Calculated properties

crystal & case & theory & remark & result \\
\hline
reaction Cu(hfac)(cod)* → Cu(cod)* + hfac* on Al-terminated θ-CuAl2(001) precovered with 1.6 CH3CH(CH2)CH3 per nm² & 1.83 nm² cell, cod: 1,5-cyclooctadiene, hfac: hexafluoroacetylacetonate & harmonic transition-state theory on rev-vdW-DF2 & this method missed its lab check on clean surfaces' barriers; the layer has a lower arrangement that the search missed; the layer rearranges into a lower form than its reference; no saddle was found on the path; may be too fast, as any rise to the separated fragments isn't counted & log₁₀ of the reaction probability per gas-surface collision at 300 °C, without blocking by the layer 0.0 \\
N2H4* → 2 NH2* on PF3-precovered Ru(0001) (2.9 PF3/nm²) & slab area 1.02 × 10⁻¹⁴ cm² per cell & harmonic transition-state theory on r2SCAN+rVV10//rev-vdW-DF2 & the same calculation in rev-vdW-DF2 missed its lab check on clean surfaces' barriers; any barrier to entering the layer is left out & log₁₀ of the reaction probability per gas-surface collision at 300 °C, without blocking by the layer 0.0 \\
decomposition of surface-bound AlI3 to surface-bound AlI2 and I on Al-terminated Al3Ti(110) bearing an I precoverage of 6.4 per nm² & slab area 1.4 × 10⁻¹⁴ cm² per cell & harmonic transition-state theory on RPBE//rev-vdW-DF2 & the layer has a lower arrangement that the search missed; the surface itself rearranges; the layer rearranges into a higher form than its reference, and a lower one may exist; only an estimate, as no saddle converged; may be too fast, as any rise to the separated fragments isn't counted & log₁₀ of the reaction probability per gas-surface collision at 300 °C, without blocking by the layer -37.9 \\
the reaction Mo(CH2CHCH2)Cp(CO)2* → Mo(CH2CHCH2)Cp(CO)* + CO* on Mo(321) precovered with 6.6 CO per nm² & 1.67 nm² cell & harmonic transition-state theory on r2SCAN+rVV10//rev-vdW-DF2 & the same calculation in rev-vdW-DF2 missed its lab check on clean surfaces' barriers; the saddle has no imaginary mode on a rigid slab; any barrier to entering the layer is left out; the saddle is mainly another motion than the bond's breaking; may be too fast, as any rise to the separated fragments isn't counted & log₁₀ of the reaction probability per gas-surface collision at 300 °C, without blocking by the layer 0.0 \\
reaction Al(CH3CH(CH2)CH3)3* → Al(CH3CH(CH2)CH3)2* + CH3CH(CH2)CH3* on Al-terminated RuAl(100) precovered with 1.9 Me-amd per nm² & 1.61 nm² cell, Me-amd: N,N'-dimethylacetamidinate & harmonic transition-state theory on RPBE//rev-vdW-DF2 & the barrier may be far too high, as the path may not begin at the reactant's lowest pose; the saddle has no imaginary mode on a rigid slab; any barrier to entering the layer is left out; may be too fast, as any rise to the separated fragments isn't counted & log₁₀ of the reaction probability per gas-surface collision at 300 °C, without blocking by the layer -27.4 \\
surface reaction W(CH3)6* → W(CH2)(CH3)5* + H* on silicon-terminated tetragonal WSi2(112) precovered with 3.2 N(CH3)2/nm² & slab area 1.24 × 10⁻¹⁴ cm² per cell & harmonic transition-state theory on RPBE//rev-vdW-DF2 & may be too fast, as any rise to the separated fragments isn't counted & log₁₀ of the reaction probability per gas-surface collision at 300 °C, without blocking by the layer -21.3 \\
formation of CH2OH* and H* from CH3OH* on the Ir(211) slab with EtCp preadsorbed at a surface density of 1.6 nm⁻² & slab area 1.82 × 10⁻¹⁴ cm² per cell & harmonic transition-state theory on RPBE//rev-vdW-DF2 & the barrier may be too high, as the path starts above the reactants' lowest state; any barrier to entering the layer is left out & log₁₀ of the reaction probability per gas-surface collision at 300 °C, without blocking by the layer -7.2 \\
reaction SiH2I2* → SiHI2* + H* on Si-terminated PtSi(011) (axes b < a < c) precovered with 5.1 F per nm² & slab area 1.58 × 10⁻¹⁴ cm² per cell & harmonic transition-state theory on r2SCAN+rVV10//rev-vdW-DF2 & the same calculation in rev-vdW-DF2 missed its lab check on clean surfaces' barriers; any barrier to entering the layer is left out & log₁₀ of the reaction probability per gas-surface collision at 300 °C, without blocking by the layer -3.9 \\
reaction Rh(CH2CHCHCH2)(Cp)* → Rh(cyclo[CCHCHCHCH])(CH2CHCHCH2)* + H* on Rh(111) precovered with 1.9 (Cp) per nm² & slab area 1.57 × 10⁻¹⁴ cm² per cell & harmonic transition-state theory on rev-vdW-DF2 & this method missed its lab check on clean surfaces' barriers; may be too fast, as any rise to the separated fragments isn't counted & log₁₀ of the reaction probability per gas-surface collision at 300 °C, without blocking by the layer 0.0 \\
surface reaction SiH2Cl2* → SiHCl2* + H* on the (110) face of CsCl-type RuSi with mixed Ru–Si termination and 16.5 preadsorbed Ru per nm² & slab area 0.97 × 10⁻¹⁴ cm² per cell & harmonic transition-state theory on rev-vdW-DF2 & this method missed its lab check on clean surfaces' barriers; the surface itself rearranges; the program warned about an electronic state; no saddle was found on the path; further bonds break past the saddle & log10 of the reactive sticking coefficient at 300 °C 0.0 \\
elementary step Si3H8* ⟶ SiH3SiH2* + SiH3* on Mo3Si(110) (Si termination) precovered with 3.0 CO/nm² & slab area 1.35 × 10⁻¹⁴ cm² per cell & harmonic transition-state theory on rev-vdW-DF2 & this method missed its lab check on clean surfaces' barriers & log₁₀ of the reaction probability per gas-surface collision at 300 °C, without blocking by the layer 0.0 \\
reaction Co(acac)3* → Co(acac)2* + acac* on Co/Si-terminated CoSi(100) precovered with 14.1 Si per nm² & 1.56 nm² cell, acac: acetylacetonate & harmonic transition-state theory on RPBE//rev-vdW-DF2 & may be too fast, as any rise to the separated fragments isn't counted & log10 of the reactive sticking coefficient at 300 °C -24.7 \\
reaction Ti(N(CH3)2)3(Cp)* → Ti(cyclo[CCHCHCHCH])(N(CH3)2)3* + H* on Si-terminated C54-TiSi2(111) & - & harmonic transition-state theory on RPBE//rev-vdW-DF2 & - & log10 of the reactive sticking coefficient at 300 °C -23.6 \\
reaction CO* → C* + O* on Al/Co-terminated CoAl(110) precovered with 6.6 O per nm² & slab area 0.91 × 10⁻¹⁴ cm² per cell & harmonic transition-state theory on optB88-vdW//rev-vdW-DF2 & the same calculation in rev-vdW-DF2 missed its lab check on clean surfaces' barriers; any barrier to entering the layer is left out & log₁₀ of the reaction probability per gas-surface collision at 300 °C, without blocking by the layer 0.0 \\
AlH(CH3)2* → AlH(CH3)* + CH3* on Ta-precovered, Al-terminated Al3Ta(110) (17.9 Ta/nm²) & slab area 1.4 × 10⁻¹⁴ cm² per cell & harmonic transition-state theory on optB88-vdW//rev-vdW-DF2 & the same calculation in rev-vdW-DF2 missed its lab check on clean surfaces' barriers; the barrier may be too high, as the path starts above the reactants' lowest state; further bonds break past the saddle & log10 of the reactive sticking coefficient at 300 °C 0.0 \\
reaction Mo(C6H6)2* → Mo(cyclo[CCHCHCHCHCH])(C6H6)* + H* on Si-terminated tetragonal MoSi2(112) precovered with 1.2 C6H6 per nm² & slab area 1.65 × 10⁻¹⁴ cm² per cell & harmonic transition-state theory on RPBE//rev-vdW-DF2 & may be too fast, as any rise to the separated fragments isn't counted & log₁₀ of the reaction probability per gas-surface collision at 300 °C, without blocking by the layer -20.8 \\